Calculated properties

r2SCAN+U run on SnW₃(PO₄)₆ in No. 1 finished: mean Bader charge (Sn) = 2.80 e, mean Bader charge (W) = 2.95 e, mean Bader charge (P) = 3.92 e, mean Bader charge (O) = -1.47 e